Task: estimate the r²SCAN result for Pt5NiFe6 (space group Immm).
Answer: incompressibility 212 GPa

Task: estimate the r2SCAN+U+rVV10 result for MnCs2Br2Cl4 (space group I4/mmm).
Answer: electron effective mass m* 3.20 mₑ

Task: estimate the r²SCAN result for Nb3Y2Si4 (space group P4_12_12).
Answer: yttrium 4d occupation number per atom 2.3, yttrium 4d band centre (filled states only, Fermi level at zero) -2.33 eV, niobium 4d occupation number per atom 4.4, niobium 4d band centre (filled states only, Fermi level at zero) -2.13 eV, silicon 3p occupation number per atom 2.9 and silicon 3p band centre (filled states only, Fermi level at zero) -2.99 eV

Task: estimate the r2SCAN+rVV10 result for Sn2InScCl8 (space group P-1).
Answer: scandium 3d occupation number per atom 1.5, indium 5s occupation number per atom 2.0, occupied In 5s band centre relative to the VBM -1.81 eV, indium 5p occupation number per atom 0.7, tin 5s occupation number per atom 1.9 and occupied Sn 5s band centre relative to the VBM -4.80 eV

Task: estimate the r2SCAN+rVV10 result for Cu2Li2Br5 (space group P-1).
Answer: total magnetic moment per atom 0.00 Bohr magnetons per atom

Q: What does r²SCAN give for eta8-Sn4Cu5?
A: The calculated bandgap is 0.00 eV.

Q: What does r²SCAN give for Co3Si2 (space group P-3m1)?
A: The incompressibility is 222 GPa.

As measured, InI (Cmcm) has an electronic permittivity of 7.7.
Q: What does r2SCAN+rVV10 shifted to the HSE06 gap give for InI (indium(I) iodide) (space group Cmcm)?
A: The static index of refraction (electronic only) is 2.99, the high-frequency relative permittivity is 8.94, the n(589 nm) is 3.76, the long-wavelength Δn is 0.240, the birefringence at 589 nm is 0.795 and the E_onset (direct absorption, α = 1/μm) is 1.66 eV.